DFT results

compound & space group & case & measured & functional & remark & result \\
\hline
monoclinic Be$_2$HgZnTe$_2$Se$_2$ & Cm, monoclinic & - & - & MACE-MPA-0+D3(BJ) (machine-learned potential) & - & volume 23.6 Å³/atom \\
SrSnS3 & Cmcm & Sb substituting for S (5-fold site), 1 in 18 & - & HSE06 & - & calculated widest gap near the Fermi level 0.668 eV; calculated gap between filled and empty levels 0.668 eV; net spin moment of the cell 1 μB; largest spin moment on one atom 0.424 μB \\
hexagonal TiNb$_2$N$_3$ & P-6m2, hexagonal & P$_{\mathrm{N}}$ defect (next to 6 Nb), 1 in 12 & - & r²SCAN & - & substitution energy 3.17 eV \\
In$_4$S$_2$Se$_3$Te & - & neutral v$_{\mathrm{Se}}$ defect (site 2 of 3) in a sheet, 20-atom cell & - & PBEsol & doubtful & ionization potential 5.92 eV \\
Y2Fe2In & P2/m & - & - & r²SCAN+rVV10 & - & volume 20.5 Å³/atom \\
cubic ZrIrPdAl(110) & F-43m, cubic & 9.0 Å film & - & LDA & doubtful: it includes the strain energy of another functional's geometry & surface energy 1.78 J/m2 \\
tetragonal Au$_3$In$_4$Sn$_2$(100) & I-4m2, tetragonal & 7.0 Å film & - & r²SCAN & doubtful: the cell's symmetry or starting geometry may have kept it from a lower structure & distance between the film's outermost nuclei 5.029 Å \\
tetragonal K$_2$HgGeSe$_4$(100) & I-42m, tetragonal & 4.0 Å film & - & BLYP & doubtful: it includes the strain energy of another functional's geometry & surface energy 0.17 J/m2 \\
triclinic LiCl$_2$(100) & P-1, triclinic & 14.0 Å film & - & HISS & - & calculated band gap 5.10 eV \\
tetragonal ThCo$_2$P$_2$ & P4/nmm, tetragonal & - & - & vdW-DF2 & - & density of states within about 0.4 eV of the Fermi level 0.499 states/eV per atom; spin polarisation near the Fermi level 4.27 %; largest spin moment on one atom 0.737 μB \\
trigonal RaCa$_2$As$_2$(10-11) & P-3m1, trigonal & 11.2 Å film & - & MVS & - & ionization potential 3.37 eV \\
monoclinic AgMnO$_2$ & C2/m, monoclinic & - & - & PBEsol+DMFT & not the ground state & largest lasting moment of a d shell in the paramagnet 3.896 μB; largest instantaneous moment of a d shell 3.975 μB \\
rhombohedral PtPd$_2$Te$_6$(11-20) & R-3, rhombohedral & 10.5 Å film & - & HSE06 & - & density of states within about 0.2 eV of the Fermi level 0.272 states/eV per atom \\
cubic Hf$_4$PtAu$_7$Al$_4$ & F-43m, cubic & far pair & - & r²SCAN & - & lattice constant a 13.11 Å; shortest distance between the two Pt atoms 5.676 Å \\
hexagonal PtTe(10-10) & P6$_3$/mmc, hexagonal & 3.7 Å film & - & r²SCAN & - & surface energy 0.28 J/m2 \\
2H-tin disulfide & P-3m1, trigonal & Bi$_{\mathrm{Sn}}$ defect, 1 in 9 & undoped SnS2 (P-3m1): band gap 2.2 eV (298 K, direct) & r²SCAN50 & doubtful: a hybrid seldom loses a moment, so this one has probably kept a false state from its start & calculated widest gap near the Fermi level 1.751 eV; calculated gap between filled and empty levels 0.000 eV; net spin moment of the cell 0.000 μB; largest spin moment on one atom 0.000 μB \\